Relaxed structures from a DFT study of these cases, among others:
- the reaction HBr(g) → HBr(surface, split or whole) on initially bare amorphous Al2O3, after adsorbing 0.9 HBr per nm²
- the reaction HBr(g) → HBr(surface, split or whole) on initially bare amorphous Al2O3, after adsorbing 2.7 HBr per nm²
- the removal of one surface atom as AlBr3(g) on initially bare amorphous Al2O3, after adsorbing 2.7 HBr per nm²
- the removal of one surface atom as H2O(g) on initially bare amorphous Al2O3, after adsorbing 2.7 HBr per nm²
- the reaction HBr(g) → HBr(surface, split or whole) on initially bare amorphous Al2O3, after adsorbing 5.4 HBr per nm²
- the removal of one surface atom as AlBr3(g) on initially bare amorphous Al2O3, after adsorbing 5.4 HBr per nm²
- the removal of one surface atom as H2O(g) on initially bare amorphous Al2O3, after adsorbing 5.4 HBr per nm²
- the reaction HBr(g) → HBr(surface, split or whole) on initially bare amorphous Al2O3, after adsorbing 7.2 HBr per nm²

They can include metastable forms and reference structures, such as a clean host or a free molecule. Learned potentials proposed many of the starting structures, and made any amorphous part.

The starting surface (Al36H6O57), relaxed in r2SCAN+rVV10 with the first 52 atoms held:
99
Lattice="10.3634 0 0 -0.0736 10.699 0 0 0 30" pbc="T T F"
H 0.559 4.656 2
H 9.607 0.713 2.199
H 5.632 10.403 2.731
O 0.467 5.129 2.829
O 9.748 10.666 2.761
H 9.216 6.821 3.071
O 5.081 10.394 3.52
H 5.85 3.325 3.611
H 1.074 0.032 3.696
O 8.667 6.339 3.703
O 9.895 2.857 3.856
O 7.309 9.059 3.923
O 7.394 1.112 4.008
O 5.21 2.731 4.013
O 2.407 3.369 4.13
Al 9.449 4.684 4.081
Al 1.776 5.05 4.104
O 2.843 6.349 4.106
Al 8.641 10.293 4.097
O 1.708 0.529 4.281
Al 1.059 2.227 4.485
Al 5.694 1.061 4.626
O 7.882 4.029 4.639
O 9.609 8.793 4.656
Al 8.473 2.212 4.85
Al 5.698 9.097 4.78
Al 8.071 7.672 4.858
O 3.776 9.044 5.201
Al 3.864 3.176 5.336
O 0.419 4.942 5.326
O 9.387 0.712 5.424
Al 3.141 7.388 5.432
O 4.031 1.361 5.509
O 6.329 7.542 5.528
Al 2.936 10.63 5.5
O 5.972 10.427 5.972
Al 6.879 4.149 6.114
O 0.801 2.328 6.245
O 5.134 4.168 6.174
Al 10.305 8.272 6.16
O 1.593 7.613 6.329
O 9.011 7.104 6.36
O 7.605 2.534 6.503
O 2.728 4.054 6.619
Al 0.226 0.58 6.739
O 4.096 6.629 6.674
Al 0.954 4.024 6.781
O 1.936 10.629 6.955
O 7.274 5.504 7.122
Al 5.875 6.843 7.183
O 9.971 9.604 7.252
Al 4.009 4.947 7.604
Al 5.896 10.108 7.679
Al 8.937 6.03 7.776
Al 8.099 1.827 7.996
O 10.137 4.616 7.997
Al 1.842 7.181 8.054
O 6.3 8.391 8.146
O 9.783 1.367 8.178
O 7.265 0.358 8.472
O 0.12 7.357 8.528
O 4.407 10.542 8.545
O 2.456 5.628 8.62
O 5.207 5.951 8.646
O 4.576 3.483 8.702
Al 2.536 10.357 8.697
O 2.56 8.515 8.933
Al 10.093 9.039 8.918
O 2.349 1.489 9.217
O 7.585 2.792 9.414
Al 0.6 1.373 9.525
O 8.528 5.848 9.503
O 0.775 10.314 9.552
Al 3.499 2.63 9.83
Al 6.908 8.333 9.826
O 8.552 9.047 9.789
Al 5.927 3.267 9.851
Al 9.873 4.625 9.883
Al 7.796 10.621 10.14
O 0.004 2.877 10.191
Al 4.855 0.045 10.327
Al 2.383 5.382 10.39
Al 5.116 6.054 10.369
O 5.005 1.807 10.515
O 6.278 9.856 10.589
O 0.695 5.586 10.795
Al 2.701 8.371 10.755
Al 8.734 2.621 10.879
O 2.953 3.865 10.855
O 6.082 4.653 10.923
O 3.522 6.703 10.898
O 6.437 7.08 10.865
O 3.42 9.929 10.941
O 8.691 0.959 11.177
Al 7.712 5.731 11.151
O 8.691 4.234 11.401
O 1.175 8.155 11.519
Al -0.022 6.987 11.594
O 8.762 6.804 12.093

The surface at one coverage (Al36BrH7O57), relaxed in r2SCAN+rVV10 with the first 52 atoms held:
101
Lattice="10.3634 0 0 -0.0736 10.699 0 0 0 30" pbc="T T F"
H 0.559 4.656 2
H 9.607 0.713 2.199
H 5.632 10.403 2.731
O 0.467 5.129 2.829
O 9.748 10.666 2.761
H 9.216 6.821 3.071
O 5.081 10.394 3.52
H 5.85 3.325 3.611
H 1.074 0.032 3.696
O 8.667 6.339 3.703
O 9.895 2.857 3.856
O 7.309 9.059 3.923
O 7.394 1.112 4.008
O 5.21 2.731 4.013
O 2.407 3.369 4.13
Al 9.449 4.684 4.081
Al 1.776 5.05 4.104
O 2.843 6.349 4.106
Al 8.641 10.293 4.097
O 1.708 0.529 4.281
Al 1.059 2.227 4.485
Al 5.694 1.061 4.626
O 7.882 4.029 4.639
O 9.609 8.793 4.656
Al 8.473 2.212 4.85
Al 5.698 9.097 4.78
Al 8.071 7.672 4.858
O 3.776 9.044 5.201
Al 3.864 3.176 5.336
O 0.419 4.942 5.326
O 9.387 0.712 5.424
Al 3.141 7.388 5.432
O 4.031 1.361 5.509
O 6.329 7.542 5.528
Al 2.936 10.63 5.5
O 5.972 10.427 5.972
Al 6.879 4.149 6.114
O 0.801 2.328 6.245
O 5.134 4.168 6.174
Al 10.305 8.272 6.16
O 1.593 7.613 6.329
O 9.011 7.104 6.36
O 7.605 2.534 6.503
O 2.728 4.054 6.619
Al 0.226 0.58 6.739
O 4.096 6.629 6.674
Al 0.954 4.024 6.781
O 1.936 10.629 6.955
O 7.274 5.504 7.122
Al 5.875 6.843 7.183
O 9.971 9.604 7.252
Al 4.009 4.947 7.604
Al 8.902 5.963 7.737
Al 5.946 10.159 7.693
Al 8.152 1.926 8.029
O 10.032 4.515 7.959
Al 1.885 7.195 8.04
O 6.342 8.417 8.142
O 9.836 1.4 8.195
O 7.274 0.462 8.528
O 4.441 10.556 8.545
O 2.438 5.626 8.582
O 5.199 5.984 8.647
O 0.12 7.381 8.646
O 4.642 3.501 8.682
Al 2.586 10.389 8.671
O 2.611 8.547 8.841
Al 10.116 9.137 8.947
O 2.419 1.527 9.193
O 7.698 3.158 9.162
Al 0.674 1.399 9.524
O 0.838 10.358 9.543
O 8.607 5.951 9.553
Al 3.589 2.655 9.82
Al 6.057 3.262 9.79
Al 9.615 4.238 9.824
Al 6.898 8.361 9.839
O 8.562 9.107 9.828
Al 7.831 0.014 10.209
Al 4.842 0.042 10.34
O 0.063 2.722 10.433
Al 2.285 5.328 10.36
Al 5.043 6.047 10.368
O 5.086 1.803 10.476
O 0.559 5.321 10.536
Al 10.133 6.876 10.541
O 6.263 9.851 10.605
Al 2.614 8.352 10.663
O 3.039 3.899 10.833
O 6.433 7.053 10.849
O 6.043 4.65 10.901
O 3.436 6.695 10.866
O 3.385 9.895 10.906
Al 7.609 5.602 11.095
O 0.966 8.006 11.055
O 8.456 1.129 11.263
O 8.608 4.15 11.408
Al 9.248 2.552 11.815
O 8.844 6.805 11.842
H 9.092 6.946 12.758
Br 10.106 2.412 13.901

The surface at one coverage (Al36Br3H9O57), relaxed in r2SCAN+rVV10 with the first 52 atoms held:
105
Lattice="10.3634 0 0 -0.0736 10.699 0 0 0 30" pbc="T T F"
H 0.559 4.656 2
H 9.607 0.713 2.199
H 5.632 10.403 2.731
O 0.467 5.129 2.829
O 9.748 10.666 2.761
H 9.216 6.821 3.071
O 5.081 10.394 3.52
H 5.85 3.325 3.611
H 1.074 0.032 3.696
O 8.667 6.339 3.703
O 9.895 2.857 3.856
O 7.309 9.059 3.923
O 7.394 1.112 4.008
O 5.21 2.731 4.013
O 2.407 3.369 4.13
Al 9.449 4.684 4.081
Al 1.776 5.05 4.104
O 2.843 6.349 4.106
Al 8.641 10.293 4.097
O 1.708 0.529 4.281
Al 1.059 2.227 4.485
Al 5.694 1.061 4.626
O 7.882 4.029 4.639
O 9.609 8.793 4.656
Al 8.473 2.212 4.85
Al 5.698 9.097 4.78
Al 8.071 7.672 4.858
O 3.776 9.044 5.201
Al 3.864 3.176 5.336
O 0.419 4.942 5.326
O 9.387 0.712 5.424
Al 3.141 7.388 5.432
O 4.031 1.361 5.509
O 6.329 7.542 5.528
Al 2.936 10.63 5.5
O 5.972 10.427 5.972
Al 6.879 4.149 6.114
O 0.801 2.328 6.245
O 5.134 4.168 6.174
Al 10.305 8.272 6.16
O 1.593 7.613 6.329
O 9.011 7.104 6.36
O 7.605 2.534 6.503
O 2.728 4.054 6.619
Al 0.226 0.58 6.739
O 4.096 6.629 6.674
Al 0.954 4.024 6.781
O 1.936 10.629 6.955
O 7.274 5.504 7.122
Al 5.875 6.843 7.183
O 9.971 9.604 7.252
Al 4.009 4.947 7.604
Al 8.939 6.025 7.743
Al 5.844 10.147 7.678
Al 8.044 1.73 8.047
O 10.166 4.653 7.985
Al 1.835 7.192 8.049
O 9.778 1.357 8.162
O 6.275 8.417 8.165
O 7.118 0.362 8.444
O 0.131 7.373 8.497
O 2.474 5.626 8.601
O 5.209 5.96 8.629
Al 2.482 10.334 8.68
O 4.356 10.504 8.654
O 4.518 3.555 8.849
Al 10.026 9.026 8.92
O 2.635 8.453 8.989
O 2.229 1.397 9.281
O 7.607 2.775 9.486
O 8.555 5.888 9.46
O 0.826 10.168 9.575
Al 0.388 1.24 9.656
Al 3.465 2.481 9.742
Al 9.902 4.666 9.843
Al 6.969 8.54 9.791
Al 5.949 3.197 9.969
O 8.645 9.038 10.017
O 0.135 2.978 10.211
Al 2.413 5.373 10.32
Al 5.222 6.131 10.322
Al 4.97 0.007 10.42
O 4.901 1.788 10.547
O 9.339 0.936 10.813
O 2.586 3.667 10.78
O 0.764 5.663 10.762
O 6.552 7.163 10.793
Al 2.869 8.302 10.754
O 6.453 9.948 10.805
H 1.627 3.352 10.851
O 6.104 4.705 10.913
O 3.576 6.594 10.921
Al 8.757 2.62 10.984
Al 7.729 5.714 11.023
O 3.65 9.754 11.154
Al 8.164 10.363 11.234
O 8.809 4.335 11.34
O 1.278 8.094 11.674
H 0.948 8.942 12.014
O 8.857 6.737 12.13
Al 0.272 6.619 12.155
H 8.528 7.566 12.53
Br 7.218 1.906 12.689
Br 8.941 9.565 13.309
Br 1.137 5.824 14.078

The surface at one coverage (Al36Br6H12O57), relaxed in r2SCAN+rVV10 with the first 52 atoms held:
111
Lattice="10.3634 0 0 -0.0736 10.699 0 0 0 30" pbc="T T F"
H 0.559 4.656 2
H 9.607 0.713 2.199
H 5.632 10.403 2.731
O 0.467 5.129 2.829
O 9.748 10.666 2.761
H 9.216 6.821 3.071
O 5.081 10.394 3.52
H 5.85 3.325 3.611
H 1.074 0.032 3.696
O 8.667 6.339 3.703
O 9.895 2.857 3.856
O 7.309 9.059 3.923
O 7.394 1.112 4.008
O 5.21 2.731 4.013
O 2.407 3.369 4.13
Al 9.449 4.684 4.081
Al 1.776 5.05 4.104
O 2.843 6.349 4.106
Al 8.641 10.293 4.097
O 1.708 0.529 4.281
Al 1.059 2.227 4.485
Al 5.694 1.061 4.626
O 7.882 4.029 4.639
O 9.609 8.793 4.656
Al 8.473 2.212 4.85
Al 5.698 9.097 4.78
Al 8.071 7.672 4.858
O 3.776 9.044 5.201
Al 3.864 3.176 5.336
O 0.419 4.942 5.326
O 9.387 0.712 5.424
Al 3.141 7.388 5.432
O 4.031 1.361 5.509
O 6.329 7.542 5.528
Al 2.936 10.63 5.5
O 5.972 10.427 5.972
Al 6.879 4.149 6.114
O 0.801 2.328 6.245
O 5.134 4.168 6.174
Al 10.305 8.272 6.16
O 1.593 7.613 6.329
O 9.011 7.104 6.36
O 7.605 2.534 6.503
O 2.728 4.054 6.619
Al 0.226 0.58 6.739
O 4.096 6.629 6.674
Al 0.954 4.024 6.781
O 1.936 10.629 6.955
O 7.274 5.504 7.122
Al 5.875 6.843 7.183
O 9.971 9.604 7.252
Al 4.009 4.947 7.604
Al 5.965 10.069 7.706
Al 8.919 6.084 7.782
O 10.193 4.762 8.035
Al 8.033 1.836 8.072
Al 1.824 7.249 8.088
O 6.339 8.335 8.127
O 9.784 1.455 8.165
O 7.194 0.366 8.603
O 5.359 5.753 8.611
O 0.124 7.422 8.551
O 4.443 10.267 8.559
Al 2.502 10.37 8.602
O 2.589 5.777 8.706
O 4.254 3.585 8.878
Al 10.034 9.105 8.92
O 7.198 3.023 9.106
O 2.491 8.572 9.075
O 8.174 6.476 9.346
O 2.975 1.145 9.446
Al 5.864 4.217 9.353
O 0.756 10.388 9.529
Al 7.197 7.922 9.608
O 1.227 3.04 9.666
O 8.474 9.155 9.742
Al 0.261 1.411 9.843
Al 0.219 4.482 9.803
Al 3.131 2.772 10.036
Al 4.548 0.385 10.173
Al 7.81 10.693 10.392
O 8.855 1.499 10.476
Al 2.797 5.727 10.45
Al 7.875 3.058 10.834
O 9.119 4.35 10.759
O 1.043 5.75 10.796
Al 2.574 8.562 10.848
O 6.077 10.364 10.847
O 6.62 4.519 10.922
O 4.624 1.972 10.969
Al 7.86 5.769 10.961
O 6.536 7.234 11.099
O 3.242 4.219 11.197
O 3.576 7.136 11.207
O 3.362 10.059 11.257
H 2.817 0.008 11.718
H 5.198 2.203 11.725
O 1.018 8.283 11.694
H 5.959 10.087 11.787
H 3.723 4.221 12.048
H 0.435 9.036 11.979
O 8.965 6.679 12.102
Br 1.278 1.399 12.205
Al 0.379 6.627 12.18
Al 5.144 7.164 12.187
H 8.623 7.573 12.38
Br 8.709 9.787 12.653
Br 7.133 2.268 12.927
Br 5.072 5.349 13.586
Br 5.131 8.971 13.607
Br 1.226 5.992 14.145

The surface at one coverage (Al36Br6H12O57), relaxed in r2SCAN+rVV10 with the first 52 atoms held:
111
Lattice="10.3634 0 0 -0.0736 10.699 0 0 0 30" pbc="T T F"
H 0.559 4.656 2
H 9.607 0.713 2.199
H 5.632 10.403 2.731
O 0.467 5.129 2.829
O 9.748 10.666 2.761
H 9.216 6.821 3.071
O 5.081 10.394 3.52
H 5.85 3.325 3.611
H 1.074 0.032 3.696
O 8.667 6.339 3.703
O 9.895 2.857 3.856
O 7.309 9.059 3.923
O 7.394 1.112 4.008
O 5.21 2.731 4.013
O 2.407 3.369 4.13
Al 9.449 4.684 4.081
Al 1.776 5.05 4.104
O 2.843 6.349 4.106
Al 8.641 10.293 4.097
O 1.708 0.529 4.281
Al 1.059 2.227 4.485
Al 5.694 1.061 4.626
O 7.882 4.029 4.639
O 9.609 8.793 4.656
Al 8.473 2.212 4.85
Al 5.698 9.097 4.78
Al 8.071 7.672 4.858
O 3.776 9.044 5.201
Al 3.864 3.176 5.336
O 0.419 4.942 5.326
O 9.387 0.712 5.424
Al 3.141 7.388 5.432
O 4.031 1.361 5.509
O 6.329 7.542 5.528
Al 2.936 10.63 5.5
O 5.972 10.427 5.972
Al 6.879 4.149 6.114
O 0.801 2.328 6.245
O 5.134 4.168 6.174
Al 10.305 8.272 6.16
O 1.593 7.613 6.329
O 9.011 7.104 6.36
O 7.605 2.534 6.503
O 2.728 4.054 6.619
Al 0.226 0.58 6.739
O 4.096 6.629 6.674
Al 0.954 4.024 6.781
O 1.936 10.629 6.955
O 7.274 5.504 7.122
Al 5.875 6.843 7.183
O 9.971 9.604 7.252
Al 4.009 4.947 7.604
Al 8.889 5.879 7.695
Al 5.889 10.169 7.704
O 10.025 4.449 7.896
Al 8.171 1.884 8.045
Al 1.942 7.284 8.06
O 9.869 1.311 8.246
O 6.288 8.425 8.199
O 4.406 10.618 8.439
O 2.387 5.709 8.468
O 7.141 0.521 8.62
O 5.261 5.915 8.611
Al 2.675 10.455 8.607
H 3.862 8.466 8.736
O 0.337 7.532 8.774
O 2.904 8.593 8.789
Al 10.011 9.182 8.93
O 7.932 3.215 9.145
O 3.811 3.919 9.114
O 2.46 1.413 9.381
O 8.766 5.914 9.48
Al 0.688 1.26 9.623
O 0.922 10.2 9.595
Al 9.531 4.173 9.767
Al 7.024 8.343 9.878
O 8.663 8.828 9.889
Al 3.748 2.456 10.001
Al 2.45 4.874 10.064
Al 6.552 0.673 10.312
Al 5.189 5.876 10.331
O 5.414 2.015 10.352
O 0.682 5.125 10.41
Al 10.179 6.717 10.382
O 10.297 2.525 10.543
Al 6.9 3.195 10.615
O 6.18 9.711 10.762
O 3.516 6.125 10.94
O 6.482 7.009 10.871
H 1.224 8.664 11.005
O 6.082 4.619 11.141
O 2.798 3.411 11.204
O 7.64 1.638 11.332
O 1.158 7.729 11.266
O 8.488 4.067 11.403
H 5.473 9.442 11.39
Al 7.549 5.684 11.727
O 9.078 6.713 11.834
Al 9.136 2.424 11.878
H 2.449 3.229 12.086
Al 2.637 7.127 12.098
Br 10.114 0.032 12.695
H 9.417 6.879 12.719
Br 3.729 9.097 12.656
O 9.557 2.79 13.591
Br 1.922 5.933 13.885
H 9.181 3.61 13.962
Br 7.242 5.506 14.054
Br 2.427 2.108 14.295
Al 0.222 1.573 14.452
Br 9.774 1.018 16.453

The surface at one coverage (Al36Br8H14O57), relaxed in r2SCAN+rVV10 with the first 52 atoms held:
115
Lattice="10.3634 0 0 -0.0736 10.699 0 0 0 30" pbc="T T F"
H 0.559 4.656 2
H 9.607 0.713 2.199
H 5.632 10.403 2.731
O 0.467 5.129 2.829
O 9.748 10.666 2.761
H 9.216 6.821 3.071
O 5.081 10.394 3.52
H 5.85 3.325 3.611
H 1.074 0.032 3.696
O 8.667 6.339 3.703
O 9.895 2.857 3.856
O 7.309 9.059 3.923
O 7.394 1.112 4.008
O 5.21 2.731 4.013
O 2.407 3.369 4.13
Al 9.449 4.684 4.081
Al 1.776 5.05 4.104
O 2.843 6.349 4.106
Al 8.641 10.293 4.097
O 1.708 0.529 4.281
Al 1.059 2.227 4.485
Al 5.694 1.061 4.626
O 7.882 4.029 4.639
O 9.609 8.793 4.656
Al 8.473 2.212 4.85
Al 5.698 9.097 4.78
Al 8.071 7.672 4.858
O 3.776 9.044 5.201
Al 3.864 3.176 5.336
O 0.419 4.942 5.326
O 9.387 0.712 5.424
Al 3.141 7.388 5.432
O 4.031 1.361 5.509
O 6.329 7.542 5.528
Al 2.936 10.63 5.5
O 5.972 10.427 5.972
Al 6.879 4.149 6.114
O 0.801 2.328 6.245
O 5.134 4.168 6.174
Al 10.305 8.272 6.16
O 1.593 7.613 6.329
O 9.011 7.104 6.36
O 7.605 2.534 6.503
O 2.728 4.054 6.619
Al 0.226 0.58 6.739
O 4.096 6.629 6.674
Al 0.954 4.024 6.781
O 1.936 10.629 6.955
O 7.274 5.504 7.122
Al 5.875 6.843 7.183
O 9.971 9.604 7.252
Al 4.009 4.947 7.604
Al 8.882 5.988 7.749
Al 5.888 10.188 7.655
O 10.18 4.721 7.955
Al 1.92 7.211 8.041
Al 8.101 1.738 8.051
O 6.224 8.439 8.126
O 9.817 1.348 8.169
O 7.126 0.404 8.461
O 5.205 5.99 8.625
H 3.826 8.414 8.599
O 4.422 10.572 8.584
O 2.542 5.676 8.686
O 0.292 7.46 8.691
O 2.876 8.546 8.707
Al 2.537 10.444 8.735
O 4.508 3.586 8.793
Al 10.056 9.115 8.945
O 2.224 1.537 9.144
O 7.623 2.834 9.456
O 8.577 5.805 9.54
O 0.907 10.193 9.559
Al 0.452 1.267 9.736
Al 6.947 8.551 9.744
Al 3.439 2.566 9.751
Al 9.936 4.638 9.797
Al 5.947 3.244 9.866
O 8.614 9.02 9.937
O 10.328 2.994 10.145
H 0.464 6.634 10.078
Al 5.052 0.149 10.301
Al 5.234 6.101 10.326
Al 2.398 5.446 10.434
O 4.939 1.888 10.492
O 0.687 5.806 10.617
O 9.273 0.856 10.677
O 6.57 7.154 10.689
O 6.395 9.915 10.763
Al 8.723 2.508 10.925
O 2.707 3.773 10.85
O 6.149 4.683 10.852
O 3.376 10.299 10.852
Al 7.645 5.714 11.113
O 3.699 6.421 11.136
Al 8.147 10.31 11.257
H 2.538 9.181 11.399
H 2.988 0.232 11.468
O 8.769 4.274 11.518
H 2.237 3.27 11.591
O 2.056 8.411 11.885
H 1.247 8.745 12.316
Br 1.566 1.475 12.44
H 9.145 4.306 12.444
Br 7.253 1.653 12.638
Al 3.252 7.254 12.691
O 7.948 6.326 12.796
H 8.119 7.291 12.882
Br 9.122 9.252 13.089
Br 4.899 8.474 13.592
Br 1.917 5.803 13.776
Br 5.537 4.639 14.224
Al 7.605 5.593 14.45
Br 9.283 3.996 14.609
Br 7.804 7.202 16.011

The surface at one coverage (Al36Br8H14O57), relaxed in r2SCAN+rVV10 with the first 52 atoms held:
115
Lattice="10.3634 0 0 -0.0736 10.699 0 0 0 30" pbc="T T F"
H 0.559 4.656 2
H 9.607 0.713 2.199
H 5.632 10.403 2.731
O 0.467 5.129 2.829
O 9.748 10.666 2.761
H 9.216 6.821 3.071
O 5.081 10.394 3.52
H 5.85 3.325 3.611
H 1.074 0.032 3.696
O 8.667 6.339 3.703
O 9.895 2.857 3.856
O 7.309 9.059 3.923
O 7.394 1.112 4.008
O 5.21 2.731 4.013
O 2.407 3.369 4.13
Al 9.449 4.684 4.081
Al 1.776 5.05 4.104
O 2.843 6.349 4.106
Al 8.641 10.293 4.097
O 1.708 0.529 4.281
Al 1.059 2.227 4.485
Al 5.694 1.061 4.626
O 7.882 4.029 4.639
O 9.609 8.793 4.656
Al 8.473 2.212 4.85
Al 5.698 9.097 4.78
Al 8.071 7.672 4.858
O 3.776 9.044 5.201
Al 3.864 3.176 5.336
O 0.419 4.942 5.326
O 9.387 0.712 5.424
Al 3.141 7.388 5.432
O 4.031 1.361 5.509
O 6.329 7.542 5.528
Al 2.936 10.63 5.5
O 5.972 10.427 5.972
Al 6.879 4.149 6.114
O 0.801 2.328 6.245
O 5.134 4.168 6.174
Al 10.305 8.272 6.16
O 1.593 7.613 6.329
O 9.011 7.104 6.36
O 7.605 2.534 6.503
O 2.728 4.054 6.619
Al 0.226 0.58 6.739
O 4.096 6.629 6.674
Al 0.954 4.024 6.781
O 1.936 10.629 6.955
O 7.274 5.504 7.122
Al 5.875 6.843 7.183
O 9.971 9.604 7.252
Al 4.009 4.947 7.604
Al 8.891 5.916 7.688
Al 5.884 10.2 7.674
O 10.092 4.583 7.917
Al 8.086 1.939 8.101
Al 2.027 7.251 8.056
O 9.73 1.279 8.223
O 6.277 8.496 8.216
O 4.506 0.038 8.617
O 6.903 0.688 8.594
O 2.527 5.633 8.602
Al 2.583 10.565 8.637
O 5.201 5.958 8.672
O 2.968 8.65 8.663
O 0.448 7.554 8.756
H 3.918 8.526 8.769
O 4.661 3.406 8.947
Al 10.15 9.202 8.915
O 2.152 1.671 9.034
O 7.828 3.421 9.017
O 8.659 6.056 9.428
O 1.002 10.292 9.536
Al 0.445 1.346 9.676
Al 3.4 2.552 9.83
Al 6.278 3.611 9.824
Al 9.447 4.384 9.822
Al 7.077 8.48 9.905
O 8.814 8.644 9.858
Al 5.646 0.656 9.996
Al 2.167 5.351 10.315
O 10.264 2.866 10.374
Al 5.089 6.209 10.42
Al 9.897 7.051 10.428
O 0.49 5.514 10.543
O 6.245 9.874 10.722
O 4.073 1.216 10.815
O 6.424 2.087 10.802
O 2.701 3.766 10.903
O 6.442 7.208 10.903
O 5.973 4.813 11.029
O 3.387 6.504 11.001
O 8.553 4.304 11.45
O 0.944 8.022 11.365
H 0.846 8.986 11.412
Br 9.429 0.408 11.62
H 6.12 2.247 11.723
H 2.163 3.471 11.711
H 6.285 9.803 11.704
H 4.143 1.356 11.788
Al 7.456 5.73 11.773
O 8.859 6.92 11.924
Al 9.388 2.844 12.06
Al 2.482 7.54 12.21
Br 3.565 9.45 12.716
H 9.29 6.922 12.785
O 8.1 2.59 13.403
Br 0.983 2.926 13.367
Br 4.899 2.26 13.72
H 7.831 3.506 13.662
Br 7.061 9.983 13.942
Br 6.89 5.622 14.031
Br 1.925 6.276 13.978
Al 7.048 1.533 14.435
Br 7.39 2.025 16.592

The surface at one coverage (Al36Br8H14O57), relaxed in r2SCAN+rVV10 with the first 52 atoms held:
115
Lattice="10.3634 0 0 -0.0736 10.699 0 0 0 30" pbc="T T F"
H 0.559 4.656 2
H 9.607 0.713 2.199
H 5.632 10.403 2.731
O 0.467 5.129 2.829
O 9.748 10.666 2.761
H 9.216 6.821 3.071
O 5.081 10.394 3.52
H 5.85 3.325 3.611
H 1.074 0.032 3.696
O 8.667 6.339 3.703
O 9.895 2.857 3.856
O 7.309 9.059 3.923
O 7.394 1.112 4.008
O 5.21 2.731 4.013
O 2.407 3.369 4.13
Al 9.449 4.684 4.081
Al 1.776 5.05 4.104
O 2.843 6.349 4.106
Al 8.641 10.293 4.097
O 1.708 0.529 4.281
Al 1.059 2.227 4.485
Al 5.694 1.061 4.626
O 7.882 4.029 4.639
O 9.609 8.793 4.656
Al 8.473 2.212 4.85
Al 5.698 9.097 4.78
Al 8.071 7.672 4.858
O 3.776 9.044 5.201
Al 3.864 3.176 5.336
O 0.419 4.942 5.326
O 9.387 0.712 5.424
Al 3.141 7.388 5.432
O 4.031 1.361 5.509
O 6.329 7.542 5.528
Al 2.936 10.63 5.5
O 5.972 10.427 5.972
Al 6.879 4.149 6.114
O 0.801 2.328 6.245
O 5.134 4.168 6.174
Al 10.305 8.272 6.16
O 1.593 7.613 6.329
O 9.011 7.104 6.36
O 7.605 2.534 6.503
O 2.728 4.054 6.619
Al 0.226 0.58 6.739
O 4.096 6.629 6.674
Al 0.954 4.024 6.781
O 1.936 10.629 6.955
O 7.274 5.504 7.122
Al 5.875 6.843 7.183
O 9.971 9.604 7.252
Al 4.009 4.947 7.604
O 9.877 4.481 7.696
Al 8.867 5.914 7.655
Al 5.936 10.089 7.661
Al 8.175 1.804 8.028
Al 1.948 7.27 8.088
O 6.298 8.379 8.171
O 9.87 1.303 8.281
O 7.142 0.444 8.542
O 2.211 5.638 8.475
O 5.292 5.888 8.553
O 2.98 8.595 8.701
Al 2.692 10.456 8.652
O 4.595 10.566 8.724
H 3.914 8.402 8.839
O 0.425 7.633 8.888
Al 10.072 9.281 8.963
O 8.012 3.095 9.212
O 3.885 4.036 9.178
O 2.618 1.434 9.303
Al 9.521 4.115 9.504
O 8.869 5.849 9.477
O 1.013 10.317 9.501
Al 0.818 1.516 9.634
O 0.764 3.359 9.639
O 8.688 8.579 9.815
Al 6.977 8.236 9.857
Al 6.045 0.481 10.013
Al 3.745 2.541 10.01
Al 2.237 4.736 10.06
O 5.406 2.095 10.199
Al 5.188 5.576 10.227
Al 9.947 7.048 10.432
Al 7.008 2.937 10.686
O 6.103 9.547 10.747
O 3.575 5.955 10.847
O 6.482 6.808 10.752
O 0.848 5.698 10.882
O 7.3 1.264 11.247
O 6.2 4.435 11.198
O 2.822 3.385 11.279
O 8.636 4.032 11.387
H 0.828 9.158 11.469
H 8.159 0.926 11.551
Al 7.589 5.652 11.629
O 0.311 8.361 11.641
H 3.436 6.48 11.651
H 6.419 9.543 11.682
H 0.79 5.495 11.83
Br 0.035 1.224 11.883
O 8.954 6.717 11.963
H 9.219 3.699 12.09
H 5.071 4.115 12.667
Al 2.966 3.114 12.976
Al 9.545 8.027 13.002
Br 3.697 0.936 13.161
O 4.411 4.156 13.393
Br 7.791 9.472 13.462
Br 4.044 7.485 13.698
Br 1.227 4.06 14.102
Br 7.194 5.457 14.128
Al 4.817 5.495 14.524
Br 0.253 7.557 14.92
Br 4.384 5.006 16.653
